Relaxed structures from a DFT study of interstitial H near the interface of Al2O3 on As-terminated GaAs(001)

They can include metastable forms and reference structures, such as a clean host or a free molecule. Learned potentials proposed many of the starting structures, and made any amorphous part.

A periodic cell (Al112As112Ga96H9O156, net moment 1 μB), relaxed in HSE06:
485
Lattice="11.3358 11.3358 0 -11.3358 11.3358 0 -0.0883 -0.3394 31.3893" pbc="T T T"
As -1.714 3.47 0.028
As -1.693 14.814 0.032
As 1.047 6.506 0.217
As -7.732 14.769 0.214
As -3.692 18.721 0.233
As -3.795 7.33 0.307
As 3.624 14.875 0.262
As 1.124 17.865 0.256
As 0.875 11.742 0.378
As -10.46 11.754 0.375
H -0.058 5.485 0.455
As -1.005 10.03 0.549
H 0.052 16.812 0.501
As -1.001 21.374 0.544
As -6.471 10.157 0.738
As 4.874 10.206 0.708
As -4.765 11.928 0.914
As 6.585 11.964 0.898
Ga -2.763 5.29 1.39
Ga -2.72 16.65 1.383
Ga -0.185 2.527 1.621
Ga 2.596 5.189 1.59
Ga -0.162 13.872 1.627
H 5.367 5.615 1.69
Ga -5.954 14.022 1.742
Ga 5.381 14.036 1.743
Ga 2.711 16.627 1.691
Ga 0.043 8.073 1.797
Ga 5.996 8.282 1.785
Ga 0.05 19.422 1.794
Ga -5.437 8.183 1.878
Ga -8.572 11.034 1.874
Ga 2.759 11.025 1.881
Ga -2.753 10.946 2.074
Ga 8.588 10.965 2.065
As 4.503 6.487 2.655
As -4.218 15.291 2.99
As 7.071 15.324 3.001
As -1.493 6.688 3.111
As -1.476 18.034 3.116
As 4.238 18.088 3.051
As 1.299 3.847 3.164
As 1.481 9.453 3.238
As 1.33 15.203 3.153
As 1.45 20.835 3.242
As -7.202 12.511 3.278
As -1.372 12.488 3.291
As 4.128 12.516 3.271
As 9.938 12.512 3.299
As -4.186 9.545 3.449
As 7.161 9.573 3.453
Ga -5.641 16.64 4.507
Ga 5.651 16.676 4.508
Ga -0.073 5.31 4.572
Ga 2.902 8.042 4.647
Ga 0.032 10.953 4.621
Ga -2.899 13.895 4.57
Ga 8.403 13.921 4.582
Ga -0.056 16.64 4.568
Ga 2.873 19.423 4.623
Ga 0.008 22.317 4.631
Ga -2.778 8.052 4.719
Ga -5.723 11.047 4.661
Ga 5.599 11.058 4.663
Ga -8.614 13.885 4.685
Ga 2.716 13.886 4.688
Ga -2.777 19.393 4.711
As -1.487 3.934 6.037
As 1.379 6.688 6.022
As -7.116 9.574 6.042
As -4.279 12.465 6.029
As 7.049 12.466 6.035
As -7.113 15.309 5.997
As -1.478 15.269 6.031
As 4.228 15.295 6.003
As -4.308 18.042 6.044
As 1.4 18.033 6.006
As -4.302 6.694 6.051
As -1.389 9.554 6.057
As 4.219 9.585 6.052
As -9.96 12.404 6.083
As 1.378 12.393 6.08
As -1.395 20.895 6.059
Ga -2.852 11.001 7.432
Ga 8.48 11.003 7.436
Ga -5.711 13.876 7.434
Ga 5.622 13.872 7.447
Ga -0.07 2.491 7.459
Ga -2.883 5.315 7.494
Ga 2.802 5.331 7.475
Ga 0.009 8.134 7.466
Ga -5.688 8.166 7.456
Ga 5.643 8.177 7.46
Ga -8.526 10.987 7.486
Ga 2.811 10.996 7.499
Ga -0.066 13.824 7.454
Ga -2.882 16.652 7.48
Ga 2.812 16.665 7.469
Ga 0.02 19.472 7.451
As 1.376 3.894 8.873
As -1.446 6.747 8.875
As 4.22 6.766 8.882
As -4.267 9.585 8.866
As 1.398 9.552 8.891
As 7.069 9.587 8.87
As -7.098 12.435 8.862
As -1.46 12.408 8.888
As 4.238 12.44 8.88
As 9.874 12.409 8.89
As -4.297 15.244 8.894
As 1.379 15.232 8.867
As 7.038 15.242 8.902
As -1.439 18.085 8.858
As 4.221 18.1 8.883
As 1.398 20.888 8.888
Ga -0.045 5.316 10.292
Ga -2.858 8.158 10.298
Ga 2.807 8.16 10.329
Ga -5.669 11.03 10.287
Ga -0.041 10.959 10.292
Ga 5.667 11.029 10.294
Ga -8.53 13.825 10.299
Ga -2.881 13.825 10.312
Ga 2.804 13.833 10.306
Ga 8.455 13.824 10.318
Ga -5.693 16.692 10.299
Ga -0.045 16.652 10.285
Ga 5.642 16.692 10.304
Ga -2.85 19.493 10.29
Ga 2.808 19.496 10.328
Ga -0.041 22.294 10.291
As -1.501 3.949 11.721
As -4.255 6.741 11.737
As 1.381 6.71 11.72
As -7.1 9.618 11.692
As -1.474 9.567 11.737
As 4.235 9.617 11.695
As -9.948 12.373 11.681
As 1.386 12.375 11.682
As -7.109 15.279 11.702
As -1.501 15.286 11.716
As 4.226 15.283 11.709
As 1.38 18.045 11.717
As -4.251 18.077 11.73
As -1.471 20.902 11.737
As -4.255 12.406 11.758
As 7.082 12.405 11.763
Ga -0.089 2.451 13.021
Ga -0.092 13.788 13.021
Ga -0.083 8.088 13.115
Ga -5.654 8.227 13.082
Ga 5.685 8.225 13.079
Ga -8.505 11.014 13.146
Ga 2.83 11.015 13.147
Ga -5.653 13.906 13.113
Ga 5.682 13.906 13.116
Ga -0.081 19.424 13.115
Ga 2.801 5.313 13.165
Ga -2.849 10.982 13.225
Ga 8.489 10.98 13.226
Ga 2.798 16.652 13.168
Ga -2.895 5.33 13.254
Ga -2.894 16.666 13.25
As 1.358 3.773 14.441
As 1.357 15.109 14.441
As 4.293 6.813 14.494
As 1.372 9.503 14.461
As -7.087 12.531 14.497
As 4.249 12.531 14.498
As 4.29 18.152 14.498
As 1.374 20.838 14.462
As -4.306 9.548 14.629
As 7.031 9.546 14.629
As -1.39 12.429 14.557
As 9.948 12.427 14.557
As -1.437 6.734 14.675
As -4.301 15.224 14.695
As 7.034 15.224 14.699
As -1.438 18.068 14.673
Ga -0.115 5.039 15.909
Ga 2.826 8.177 15.901
Ga 0.103 10.97 15.921
Ga -5.683 11.139 15.919
Ga 5.652 11.137 15.919
Ga -0.117 16.374 15.91
Ga 2.825 19.515 15.907
Ga 0.105 22.306 15.922
Ga -8.547 13.837 16.004
Ga 2.787 13.837 16.004
Ga -5.849 16.654 16.028
Ga 5.486 16.655 16.029
Ga -2.803 8.23 16.136
Ga -2.804 13.767 16.106
Ga 8.534 13.766 16.107
Ga -2.802 19.564 16.136
As 1.926 6.07 16.994
As 1.924 17.406 16.996
As -7.656 10.207 17.154
As -1.796 10.181 17.154
As 3.679 10.204 17.152
As 9.542 10.18 17.152
As 3.68 4.37 17.438
As -9.472 11.934 17.409
As 1.862 11.933 17.407
As 3.679 15.706 17.438
As -1.202 3.591 17.517
As -4.279 6.679 17.515
As -1.204 14.925 17.517
As -4.28 18.014 17.514
As -4.304 12.357 17.568
As 7.032 12.356 17.567
H -5.399 13.439 17.759
H 5.938 13.438 17.758
H 1.467 6.345 18.407
H 1.461 17.676 18.409
Al -2.63 5.206 18.595
Al -2.632 16.541 18.594
Al -1.307 9.841 19.417
Al -1.305 21.175 19.416
Al -7.106 10.254 19.501
Al 4.228 10.252 19.498
O -1.598 6.11 19.702
Al -4.946 7.386 19.73
Al 6.388 7.384 19.728
O -1.598 17.445 19.699
O -0.445 8.331 19.955
O -6.282 8.719 20.007
O 5.052 8.717 20.004
O -0.443 19.666 19.954
O -2.935 10.128 20.125
O 8.402 10.127 20.122
O -6.038 11.614 20.097
O 5.296 11.613 20.091
O -3.148 4.335 20.155
O 2.224 7.477 20.245
O -8.771 10.297 20.182
O 2.564 10.295 20.179
O -3.148 15.67 20.156
O 2.227 18.815 20.245
Al -4.068 11.463 20.277
Al 7.268 11.462 20.27
O -8.611 13.316 20.275
O 2.723 13.317 20.269
Al 1.18 9.066 20.401
O 0.056 10.648 20.422
Al -9.858 11.898 20.418
Al 1.477 11.898 20.413
O -5.859 14.574 20.428
O 5.477 14.574 20.423
Al 1.181 20.402 20.401
O 0.058 21.983 20.421
O 5.12 6.249 20.459
O -6.214 6.251 20.46
O 0.259 1.954 20.612
O 0.357 4.624 20.632
O -3.078 12.934 20.565
O 8.258 12.933 20.562
Al -6.896 13.121 20.582
Al 4.439 13.121 20.575
O 0.258 13.29 20.61
O 0.358 15.961 20.63
Al -7.4 7.545 20.708
Al 3.934 7.543 20.706
O 2.842 4.67 20.823
Al 1.55 5.896 20.806
O -3.597 7.743 20.797
O 7.739 7.743 20.792
Al -4.088 14.399 20.815
Al 7.248 14.399 20.81
O 2.842 16.007 20.817
Al 1.551 17.234 20.802
Al -1.449 4.757 20.928
Al -1.748 7.42 20.923
Al 1.531 14.593 20.947
Al -1.449 16.092 20.926
Al -1.749 18.755 20.92
Al 1.53 3.256 20.952
Al 4.592 4.687 21.14
Al 4.592 16.023 21.135
Al -1.352 1.657 21.288
Al -1.352 12.994 21.289
Al 7.87 9.241 21.85
Al -3.465 9.241 21.855
O -1.643 3.265 22.065
O -1.733 8.902 22.146
O -4.13 10.921 22.115
O 7.202 10.92 22.107
O -1.643 14.602 22.067
O -1.735 20.236 22.143
O -1.596 6.054 22.178
O 1.055 9.043 22.173
O -1.596 17.389 22.175
O 1.055 20.38 22.174
O -9.562 11.951 22.289
O 1.775 11.95 22.284
O 4.398 13.03 22.345
O -7.569 7.72 22.442
O 3.765 7.718 22.439
Al -0.405 10.121 22.382
O -6.936 13.029 22.352
Al -0.407 21.455 22.382
O 1.328 6.361 22.52
O -1.189 11.739 22.501
O 10.145 11.737 22.499
O 1.331 17.698 22.517
O -4.324 14.238 22.59
O 7.009 14.239 22.586
O 1.472 3.435 22.897
O 1.477 14.771 22.892
O -6.484 15.853 22.855
O 4.849 15.852 22.851
Al 2.074 7.908 23.016
O -7.201 10.239 22.962
O 4.136 10.238 22.958
Al -7.932 11.724 23.027
Al 3.406 11.723 23.02
Al 2.074 19.245 23.017
O -4.655 8.528 23.167
O 6.68 8.526 23.161
Al -6.395 8.811 23.271
Al 4.94 8.809 23.266
Al -2.77 3.059 23.411
Al -5.885 13.943 23.442
Al 5.448 13.945 23.436
Al -2.768 14.395 23.415
Al 1.341 1.789 23.576
Al 1.344 13.126 23.568
Al 1.309 5.05 23.71
Al -3.818 11.561 23.744
Al 7.515 11.562 23.735
Al 1.312 16.386 23.704
Al -1.799 5.93 23.903
Al -1.798 17.263 23.899
O -0.131 10.326 24.187
O -2.694 12.883 24.229
O 8.637 12.883 24.224
O -0.138 21.657 24.188
O -2.849 4.507 24.358
O -5.316 12.269 24.363
O 6.016 12.27 24.355
O -2.846 15.842 24.365
O -2.581 7.39 24.456
O 8.655 10.416 24.549
Al -1.286 11.742 24.529
Al 10.044 11.74 24.528
O -8.596 12.466 24.499
O 2.742 12.465 24.493
O -2.578 18.723 24.452
O -0.036 1.788 24.617
Al 4.609 5.05 24.587
O 2.765 5.592 24.584
O -2.675 10.417 24.558
O -0.03 13.128 24.613
Al 4.605 16.387 24.584
O -0.235 16.692 24.647
O 2.764 16.93 24.584
O -0.237 5.36 24.655
O 2.062 8.476 24.671
O 2.06 19.814 24.671
Al -4.592 7.668 24.814
Al 6.744 7.667 24.808
O -6.404 8.244 24.939
O 4.931 8.241 24.934
O -6.363 14.655 24.949
O 4.97 14.656 24.945
O -5.051 5.937 25.011
O -5.046 17.272 25.014
Al -2.214 8.889 25.331
Al -2.213 20.226 25.321
Al 0.783 9.516 25.392
Al 0.78 20.852 25.395
Al -3.841 4.892 25.823
Al -7.851 9.006 25.801
Al 3.487 9.003 25.8
Al -3.836 16.232 25.834
O 4.254 10.595 25.947
O -7.087 10.598 25.952
Al -5.724 11.702 25.995
Al 5.614 11.702 25.987
O 7.578 8.524 26.244
Al -8.478 11.879 26.186
Al 2.862 11.876 26.177
O -3.755 8.519 26.259
O -0.602 8.749 26.285
O -0.607 20.083 26.284
Al -0.024 1.97 26.397
Al 2.741 6.028 26.367
O -9.42 10.341 26.387
O 1.922 10.339 26.384
Al -0.011 13.311 26.391
Al 2.74 17.366 26.37
O 4.158 5.038 26.474
Al -0.51 5.113 26.493
O -1.026 11.848 26.506
O 10.297 11.84 26.507
Al -0.507 16.446 26.481
O 4.154 16.371 26.473
O -2.349 5.609 26.593
O -2.335 16.944 26.598
Al -6.595 14.722 26.722
Al 4.741 14.722 26.718
O 1.703 1.864 26.813
O -6.873 12.852 26.831
O 4.463 12.852 26.824
O 1.713 13.195 26.818
O -4.353 11.391 26.928
O 6.991 11.399 26.916
O 1.144 16.944 26.95
O -0.718 3.456 26.968
O 1.15 5.603 26.952
O 3.176 7.677 26.958
O -0.706 14.793 26.969
O -4.777 15.18 26.965
O 6.56 15.175 26.955
O 3.172 19.016 26.957
Al -3.613 8.404 27.983
Al 7.716 8.392 27.965
Al -0.211 8.685 28.1
Al -0.222 20.013 28.101
Al -0.997 11.647 28.274
Al 10.322 11.633 28.276
Al -2.504 5.649 28.367
O -7.559 14.494 28.403
O 3.784 14.489 28.41
Al -2.498 16.986 28.376
O -3.921 18.059 28.446
O -3.904 6.741 28.487
Al 1.72 2.348 28.556
O -0.782 5.511 28.619
O -1.92 8.606 28.613
Al -4.392 11.469 28.64
Al 6.948 11.463 28.628
Al 1.727 13.685 28.56
O -0.777 16.841 28.646
O -1.932 19.92 28.608
O -0.136 1.757 28.716
O 1.049 7.618 28.667
O 0.206 10.339 28.662
Al -6.885 12.737 28.741
Al 4.458 12.734 28.726
O -0.119 13.102 28.726
Al -4.522 14.912 28.735
Al 6.814 14.91 28.725
O 1.044 18.951 28.669
Al 2.963 19.045 28.749
O 0.194 21.666 28.661
Al 2.967 7.705 28.751
O -2.854 4.024 28.873
Al 1.053 5.734 28.881
O -2.855 15.363 28.881
Al 1.057 17.072 28.88
Al -0.788 3.528 29.04
O -6.19 11.1 29.002
O 5.151 11.099 28.978
O -8.672 12.218 29.039
O -5.093 13.267 28.983
O 6.246 13.266 28.975
O 1.065 3.887 29.127
O 2.914 5.895 29.075
O -2.526 11.349 29.108
O 8.797 11.315 29.112
O 2.676 12.228 29.063
Al -0.773 14.873 29.055
O 1.081 15.229 29.129
O 2.918 17.235 29.057
O -4.217 9.536 29.213
O 7.094 9.516 29.195
O -6.493 7.795 29.286
O 4.843 7.784 29.29
O -8.394 9.427 29.372
O 2.955 9.427 29.364
O -5.668 16.199 29.422
O 5.671 16.202 29.393
Al -9.584 10.746 29.543
Al 1.766 10.745 29.549
Al 3.906 4.482 29.624
Al 3.912 15.828 29.616
Al -5.225 6.578 29.733
Al 6.124 6.579 29.723
Al -6.583 9.549 29.736
Al 4.776 9.545 29.714
Al -2.531 9.729 29.95
Al 8.778 9.683 29.963
H -4.476 11.761 30.848
H 6.872 11.812 30.834

A periodic cell (Al112As112Ga96H9O156, charge -1), relaxed in HSE06:
485
Lattice="11.3358 11.3358 0 -11.3358 11.3358 0 -0.0883 -0.3394 31.3893" pbc="T T T"
As -1.706 3.461 0.021
As -1.69 14.819 0.023
As 1.067 6.545 0.222
As -7.771 14.869 0.197
As -3.792 7.319 0.299
As 3.629 14.864 0.262
As 1.126 17.855 0.255
As -3.791 18.68 0.3
As -10.45 11.743 0.38
As 0.855 11.746 0.377
H 0.006 5.486 0.48
H 0.053 16.802 0.497
As -0.997 21.365 0.546
As -1.047 10.057 0.565
As -6.432 10.141 0.725
As 4.864 10.174 0.733
As -4.809 12.018 0.814
As 6.575 11.937 0.906
Ga -2.747 5.289 1.379
Ga -2.73 16.64 1.383
Ga -0.161 2.54 1.617
Ga 2.674 5.288 1.639
Ga -0.179 13.867 1.63
Ga 5.386 14.023 1.746
Ga 2.713 16.616 1.694
Ga 0.009 8.1 1.764
Ga -8.541 10.978 1.842
Ga 0.054 19.41 1.8
Ga -5.434 8.178 1.873
Ga 5.894 8.199 1.871
Ga 2.748 11.029 1.874
Ga -2.865 11.009 2.023
Ga 8.588 10.947 2.067
Ga -6.301 14.445 2.104
As 4.229 6.771 3.012
As -4.181 15.339 2.991
As 7.081 15.317 2.994
As 4.244 18.075 3.049
As 1.329 3.855 3.138
As -1.481 6.682 3.106
H -7.152 15.354 3.139
As -1.48 18.034 3.112
As 1.433 9.486 3.23
As 1.324 15.196 3.152
As 1.456 20.822 3.235
As -7.181 12.421 3.263
As -1.419 12.488 3.274
As 4.126 12.511 3.273
As 9.947 12.505 3.285
As -4.172 9.526 3.442
As 7.155 9.55 3.443
Ga -5.677 16.665 4.447
Ga 5.657 16.666 4.502
Ga -0.053 5.291 4.55
Ga 2.879 8.087 4.6
Ga -0.007 10.976 4.608
Ga -8.571 13.861 4.642
Ga -2.904 13.921 4.573
Ga 8.417 13.913 4.572
Ga -0.061 16.64 4.563
Ga 2.878 19.412 4.619
Ga 0.021 22.315 4.624
Ga -2.772 8.041 4.708
Ga -5.708 11.006 4.657
Ga 5.61 11.046 4.652
Ga 2.713 13.883 4.686
Ga -2.779 19.388 4.721
As -1.475 3.93 6.03
As -4.296 6.684 6.048
As 1.41 6.687 5.99
As -7.113 9.558 6.049
As 4.221 9.571 6.036
As -4.281 12.461 6.018
As 7.055 12.461 6.028
As -7.089 15.291 5.987
As -1.474 15.273 6.041
As 4.23 15.289 6.002
As -4.308 18.033 6.043
As 1.401 18.027 6.005
As -1.391 9.55 6.054
As -9.948 12.404 6.07
As 1.367 12.392 6.073
As -1.387 20.895 6.053
Ga -0.059 2.481 7.445
Ga 2.827 5.316 7.448
Ga 0.03 8.126 7.436
Ga 5.658 8.166 7.448
Ga -2.854 11.001 7.419
Ga 8.487 10.999 7.429
Ga -5.708 13.869 7.431
Ga 5.627 13.864 7.439
Ga 0.023 19.47 7.447
Ga -2.875 5.306 7.484
Ga -5.685 8.153 7.455
Ga -8.527 10.983 7.475
Ga 2.808 10.982 7.474
Ga -0.064 13.824 7.454
Ga -2.882 16.66 7.478
Ga 2.814 16.66 7.465
As 1.385 3.894 8.858
As -1.429 6.744 8.855
As 4.226 6.761 8.873
As 1.402 9.545 8.883
As -4.263 9.58 8.86
As 7.071 9.588 8.866
As -7.094 12.426 8.86
As -1.459 12.403 8.885
As 4.237 12.426 8.864
As 9.88 12.406 8.886
As -4.289 15.239 8.892
As 1.383 15.228 8.869
As 7.043 15.235 8.898
As -1.432 18.083 8.861
As 4.225 18.09 8.886
As 1.402 20.884 8.888
Ga -0.037 5.311 10.278
Ga -2.845 8.154 10.28
Ga 2.814 8.153 10.318
Ga -5.666 11.022 10.281
Ga -0.038 10.953 10.282
Ga 5.669 11.026 10.287
Ga -8.526 13.823 10.287
Ga -2.876 13.822 10.308
Ga 2.809 13.823 10.296
Ga 8.46 13.818 10.313
Ga -5.689 16.687 10.29
Ga -0.041 16.65 10.284
Ga 5.647 16.683 10.301
Ga -2.847 19.493 10.285
Ga 2.811 19.491 10.324
Ga -0.037 22.291 10.286
As -1.494 3.947 11.714
As -4.245 6.738 11.727
As 1.386 6.706 11.714
As -7.095 9.613 11.692
As -1.468 9.562 11.733
As 4.239 9.612 11.691
As -9.944 12.372 11.676
As 1.39 12.369 11.677
As -7.105 15.275 11.697
As -1.496 15.282 11.716
As 4.23 15.273 11.706
As 1.385 18.042 11.719
As -4.247 18.074 11.726
As -1.469 20.9 11.736
As -4.251 12.401 11.755
As 7.084 12.402 11.761
Ga -0.085 2.448 13.016
Ga -0.086 13.783 13.017
Ga -0.078 8.084 13.11
Ga -5.646 8.221 13.075
Ga 5.69 8.221 13.075
Ga -8.502 11.011 13.141
Ga 2.833 11.009 13.142
Ga -5.65 13.902 13.107
Ga 5.687 13.901 13.114
Ga -0.079 19.421 13.113
Ga -2.889 5.328 13.247
Ga 2.804 5.309 13.159
Ga -2.845 10.978 13.219
Ga 8.491 10.978 13.223
Ga 2.803 16.646 13.164
Ga -2.89 16.664 13.246
As 1.361 3.77 14.439
As 1.36 15.105 14.441
As 4.296 6.81 14.493
As 1.375 9.5 14.461
As -7.083 12.528 14.495
As 4.252 12.526 14.497
As 4.297 18.147 14.495
As 1.377 20.837 14.461
As -4.302 9.544 14.627
As 7.033 9.543 14.628
As -1.386 12.425 14.555
As 9.951 12.426 14.556
As -1.434 6.731 14.673
As -4.299 15.221 14.693
As 7.039 15.222 14.696
As -1.435 18.066 14.673
Ga -0.112 5.036 15.908
Ga 2.829 8.174 15.9
Ga 0.105 10.968 15.92
Ga -5.68 11.136 15.918
Ga 5.655 11.134 15.919
Ga -0.114 16.372 15.909
Ga 2.83 19.512 15.901
Ga 0.108 22.305 15.921
Ga -8.544 13.834 16
Ga 2.791 13.833 16.002
Ga -5.847 16.651 16.025
Ga 5.49 16.652 16.027
Ga -2.8 8.228 16.134
Ga -2.801 13.765 16.103
Ga 8.536 13.765 16.105
Ga -2.8 19.563 16.135
As 1.93 6.066 16.994
As 1.93 17.403 16.994
As -7.654 10.204 17.155
As -1.792 10.177 17.155
As 3.681 10.202 17.155
As 9.546 10.177 17.154
As 3.684 4.366 17.437
As -9.47 11.933 17.409
As 1.865 11.931 17.408
As 3.684 15.702 17.437
As -1.202 3.591 17.519
As -4.279 6.679 17.517
As -1.205 14.926 17.518
As -4.28 18.013 17.517
As -4.301 12.355 17.568
As 7.035 12.354 17.568
H -5.396 13.437 17.758
H 5.94 13.436 17.759
H 1.473 6.341 18.408
H 1.472 17.676 18.408
Al -2.63 5.206 18.597
Al -2.632 16.541 18.598
Al -1.308 9.841 19.42
Al -1.306 21.176 19.419
Al -7.107 10.255 19.503
Al 4.228 10.253 19.501
O -1.598 6.11 19.705
Al -4.947 7.386 19.731
Al 6.388 7.385 19.731
O -1.599 17.446 19.705
O -0.446 8.331 19.958
O -6.284 8.719 20.008
O 5.052 8.718 20.008
O -0.445 19.667 19.958
O -2.936 10.129 20.127
O 8.401 10.127 20.126
O -6.038 11.616 20.098
O 5.297 11.615 20.095
O -3.149 4.335 20.159
O 2.223 7.477 20.249
O -8.772 10.298 20.184
O 2.564 10.296 20.183
O -3.149 15.671 20.161
O 2.224 18.815 20.248
Al -4.068 11.464 20.281
Al 7.268 11.463 20.276
O -8.612 13.318 20.279
O 2.723 13.319 20.273
Al 1.178 9.067 20.403
O 0.057 10.648 20.421
Al -9.859 11.899 20.423
Al 1.476 11.899 20.417
O -5.859 14.576 20.432
O 5.476 14.576 20.427
Al 1.179 20.404 20.404
O 0.058 21.984 20.422
O -6.217 6.251 20.462
O 5.119 6.25 20.463
O 0.258 1.955 20.615
O 0.357 4.625 20.637
O -3.08 12.936 20.568
O 8.258 12.934 20.565
Al -6.896 13.123 20.586
Al 4.439 13.122 20.579
O 0.257 13.292 20.613
O 0.356 15.962 20.635
Al -7.403 7.547 20.71
Al 3.933 7.545 20.71
O 2.841 4.671 20.827
Al 1.55 5.897 20.813
O -3.598 7.745 20.797
O 7.738 7.744 20.797
Al -4.089 14.401 20.821
Al 7.247 14.4 20.816
O 2.841 16.008 20.822
Al 1.549 17.235 20.809
Al -1.45 4.758 20.932
Al -1.75 7.42 20.926
Al -1.45 16.094 20.933
Al -1.75 18.756 20.925
Al 1.53 3.257 20.96
Al 1.529 14.594 20.954
Al 4.591 4.689 21.146
Al 4.591 16.024 21.14
Al -1.352 1.658 21.292
Al -1.353 12.995 21.293
Al -3.467 9.242 21.859
Al 7.869 9.242 21.857
O -1.645 3.266 22.068
O -1.735 8.903 22.148
O -4.131 10.923 22.117
O 7.205 10.921 22.113
O -1.645 14.603 22.07
O -1.735 20.238 22.147
O -1.598 6.055 22.182
O 1.053 9.044 22.175
O -1.599 17.391 22.182
O 1.053 20.381 22.176
O -9.562 11.955 22.293
O 1.774 11.954 22.287
O 4.399 13.031 22.348
O -7.573 7.721 22.443
O 3.764 7.721 22.443
Al -0.408 10.122 22.388
O -6.935 13.031 22.355
Al -0.409 21.457 22.389
O 1.328 6.362 22.526
O -1.19 11.739 22.501
O 10.144 11.738 22.502
O 1.328 17.699 22.523
O -4.326 14.24 22.596
O 7.009 14.238 22.59
O 1.473 3.438 22.903
O -7.197 10.242 22.949
O 1.474 14.774 22.897
O -6.484 15.86 22.86
O 4.849 15.854 22.855
Al 2.072 7.91 23.021
O 4.139 10.241 22.951
Al -7.931 11.726 23.03
Al 3.404 11.724 23.023
Al 2.072 19.247 23.022
O -4.659 8.528 23.165
O 6.68 8.528 23.166
Al -6.399 8.813 23.272
Al 4.94 8.812 23.27
Al -2.769 3.059 23.417
Al 5.449 13.942 23.442
Al -2.768 14.397 23.421
Al -5.884 13.939 23.451
Al 1.343 1.792 23.584
Al 1.342 13.128 23.576
Al 1.307 5.054 23.721
Al -3.818 11.562 23.748
Al 7.519 11.562 23.743
Al 1.307 16.389 23.714
Al -1.802 5.93 23.908
Al -1.801 17.267 23.908
O -0.132 10.328 24.19
O -2.694 12.883 24.23
O 8.641 12.883 24.23
O -0.135 21.662 24.191
O -2.855 4.508 24.359
O -5.315 12.272 24.37
O 6.02 12.271 24.361
O -2.85 15.845 24.367
O -2.584 7.393 24.453
Al -1.286 11.744 24.541
Al 10.049 11.744 24.543
O -8.592 12.467 24.501
O 2.743 12.467 24.495
O -2.581 18.729 24.458
O -0.032 1.791 24.625
Al 4.604 5.053 24.593
O 2.763 5.598 24.592
O -2.678 10.417 24.559
O 8.658 10.416 24.558
O -0.031 13.13 24.62
Al 4.602 16.386 24.589
O 2.762 16.932 24.589
O -0.242 5.364 24.657
O 2.058 8.483 24.672
O -0.24 16.699 24.655
O 2.06 19.82 24.672
Al -4.596 7.668 24.815
Al 6.743 7.67 24.818
O -6.407 8.246 24.938
O 4.931 8.247 24.938
O 4.962 14.653 24.947
O -5.055 5.936 25.013
O -6.374 14.655 24.951
O -5.048 17.274 25.018
Al -2.219 8.889 25.333
Al -2.215 20.227 25.336
Al 0.778 9.518 25.401
Al 0.781 20.857 25.4
Al -3.845 4.892 25.828
Al -7.852 9.01 25.807
Al 3.483 9.009 25.801
Al -3.842 16.23 25.838
O -7.081 10.6 25.947
O 4.253 10.6 25.942
Al -5.72 11.705 26.008
Al 5.614 11.704 25.994
Al -8.471 11.885 26.191
Al 2.861 11.88 26.18
O -3.762 8.52 26.253
O 7.579 8.521 26.26
O -0.611 8.753 26.288
O -0.604 20.086 26.289
Al -0.017 1.976 26.411
Al 2.741 6.031 26.384
O -9.413 10.344 26.386
O 1.922 10.344 26.383
Al -0.015 13.312 26.404
Al 2.739 17.365 26.379
O 4.16 5.041 26.475
Al -0.515 5.121 26.503
O -1.028 11.844 26.5
O 10.304 11.841 26.506
O 4.154 16.369 26.475
Al -0.514 16.452 26.497
O -2.357 5.614 26.59
O -2.348 16.95 26.602
Al -6.6 14.721 26.727
Al 4.738 14.719 26.723
O 1.713 1.872 26.814
O -6.875 12.853 26.836
O 4.462 12.851 26.83
O 1.716 13.202 26.813
O 1.144 5.612 26.949
O -4.351 11.405 26.946
O 6.987 11.395 26.925
O -0.727 3.461 26.962
O 3.174 7.686 26.956
O -0.717 14.796 26.966
O -4.78 15.174 26.962
O 6.556 15.169 26.954
O 1.143 16.943 26.952
O 3.169 19.016 26.957
Al -3.62 8.399 27.978
Al 7.72 8.4 27.985
Al -0.23 8.688 28.11
Al -0.216 20.017 28.108
Al -1.007 11.641 28.271
Al 10.334 11.64 28.277
Al -2.512 5.652 28.368
O -7.578 14.497 28.398
O 3.771 14.486 28.412
Al -2.504 16.986 28.381
O -3.917 6.734 28.473
O -3.911 18.073 28.483
Al 1.742 2.369 28.559
O -0.788 5.522 28.606
O -1.935 8.605 28.618
Al 6.945 11.46 28.639
Al 1.735 13.691 28.557
O -0.78 16.846 28.633
O -1.924 19.933 28.615
O -0.124 1.765 28.7
O 1.041 7.628 28.66
Al 2.957 7.717 28.747
O 0.2 10.34 28.656
Al -4.403 11.478 28.666
Al 4.453 12.731 28.737
O -0.121 13.099 28.703
Al -4.531 14.914 28.739
Al 6.812 14.907 28.728
O 1.045 18.951 28.672
O 0.202 21.671 28.661
Al -6.886 12.739 28.755
Al 2.968 19.044 28.752
O -2.858 4.026 28.87
Al 1.045 5.748 28.89
O -2.864 15.365 28.881
Al 1.055 17.072 28.887
Al -0.785 3.53 29.041
O 2.908 5.908 29.043
O -6.201 11.099 28.995
O 5.144 11.094 28.989
O -5.106 13.274 28.989
O 6.239 13.264 28.979
O 1.057 3.901 29.113
O -2.532 11.338 29.095
O 8.807 11.338 29.11
O -8.67 12.227 29.051
O 2.67 12.226 29.061
Al -0.776 14.867 29.057
O 1.076 15.227 29.126
O 2.916 17.23 29.052
O -4.244 9.518 29.195
O 7.114 9.535 29.209
O -6.499 7.783 29.276
O 4.837 7.797 29.287
O -8.389 9.427 29.363
O 2.939 9.433 29.372
O -5.679 16.208 29.389
O 5.666 16.195 29.389
Al 3.897 4.501 29.612
Al -9.574 10.748 29.551
Al 1.748 10.751 29.557
Al 3.909 15.826 29.621
Al -5.228 6.574 29.731
Al 6.105 6.579 29.736
Al -6.569 9.541 29.734
Al 4.75 9.55 29.737
Al -2.571 9.731 29.966
Al 8.797 9.716 29.961
H -4.265 11.337 30.838
H 6.857 11.783 30.84
